With r²SCAN + Boltzmann transport, we obtain for Pt7Li (space group Fm-3m, No. 225) (remark: this method missed its lab check) a phonon-limited electrical resistivity at 295 K of 11.0 μΩ cm, a phonon-limited electrical resistivity at 373 K of 13.9 μΩ cm and a phonon-limited electrical resistivity at 673 K of 24.1 μΩ cm.